{"formula": "dehydrated a-SiO2 (strained, exposed Si sites, 1.4 free OH nm⁻²)", "case": "N atom (bonded to H, C and N) of intact adsorbed 1,2,4-triazole, 0.69 nm⁻² coverage", "xc": "r2SCAN ΔSCF on r2SCAN+rVV10 geometries", "remark": "not checked against measurements; one small patch, and a learned potential made the glass; the surface is metastable, as it has a lower form; less sure, as electrons probably drifted into a level that the hole pulls down", "core-level N 1s binding-energy shift (relative to N bonded to H, C and N in gaseous triazole) [eV]": 1.49, "final-state (screening) part of the N 1s shift (relative to N bonded to H, C and N in gaseous triazole) [eV]": -0.81}